First-principles data

compound & system & functional & remark & infrared intensity per cell for polarization perpendicular to the surface [km/mol] \\
\hline
otherwise H-covered Si(110) & band of the rock of SiH3 bonded to Ge (4 modes per cell) at the reacting site after the step Si2H6(g) → SiH3* + SiH3* (at two bonded surface atoms (bare Ge and bare Ge)), 1.3 nm² cell & DFT (PBEsol) & not checked against measurements; the product may have lower forms & 1.9 \\
α-cristobalite SiO2(101) with 4.9 NH2 per nm² & band of the symmetric N-H stretch of weakly hydrogen-bonded NH2 bonded to Si (the higher in wavenumber of 2 such; 2 modes per cell) at the reacting site before the step N-H* + Hf(NEtMe)4 → N-Hf(NEtMe)3* + HNEtMe, 1.6 nm² cell & DFT (PBEsol) & not checked against measurements; one of several forms of this termination & 0.1 \\